| compound | space group | system | theory | remark | result |
|---|---|---|---|---|---|
| Al(CH3)2Cl on the Al-terminated (110) surface of Al3Ti precovered with 17.9 Ti/nm² | - | supercell area of 1.4 nm² | rev-vdW-DF2 | the program warned about an electronic state; an adsorbate has partly split; an adsorbed state may be short-lived; it may split as it lands | nearest surface Ti distance from adsorbate Al 2.71 angstrom; nearest surface Ti distance from adsorbate C 2.23 angstrom; nearest surface Ti distance from adsorbate Cl 2.52 angstrom; longest aluminum-carbon bond length in the adsorbate 2.23 angstrom; internal Al-Cl bond length of the adsorbate 2.70 angstrom |
| amorphous indium gallium zinc oxide with an atomic ratio of In:Ga:Zn = 1:3:6 | - | Ga atom (bonded to 5 O; 3.74 Å from the defect) at an O vacancy holding two H (charge +2; as one H on metal and a hydroxyl; the missing O was bonded to 2 Ga and 1 Zn; nearest metals Ga at 1.8 Å, Ga at 1.9 Å, Zn at 2.6 Å, Zn at 3.2 Å and Ga at 3.4 Å) | HSE06 on r2SCAN geometries | such values missed their lab check; a learned potential made the glass | ⁷¹Ga NMR quadrupolar coupling parameter C_Q -18.7 MHz |
| ordered Hf0.5Zr0.5O2 | #7 | W-H pair (W_{Hf}–H_{i}), spin magnetic moments of 0 and 1 μB in charge states +3 and +2, respectively | hybrid DFT (HSE06) | the pair isn't bound at some charges; such values missed their lab check | Franck–Condon shift dFC in charge state +3, from the geometry of charge state +2 0.99 eV; Huang–Rhys factor S for relaxation in charge state +3 from the geometry of charge state +2 21; effective phonon energy ħΩ in charge state +3, along the +3/+2 configuration coordinate 39 meV; Franck–Condon shift dFC in charge state +2, from the geometry of charge state +3 0.99 eV; Huang–Rhys factor S for relaxation in charge state +2 from the geometry of charge state +3 22; effective phonon energy ħΩ in charge state +2, along the +3/+2 configuration coordinate 38 meV |
| Al adatom defect in free-standing monolayer SnO | - | - | hybrid DFT (HSE06) | the same atoms are lower as another defect; such sites, shapes and spins missed their lab check | total spin magnetisation (q = +2) 1 μ_B; shortest Al–O bond length, charge state +2 1.76 angstrom; z(Al) − z(outer atomic plane), charge state q = +2 1.40 angstrom; Bader net charge on aluminum in charge state +2 1.36 e; total spin magnetisation (q = +1) 0.0 μ_B; shortest Al–O bond length, charge state +1 1.78 angstrom |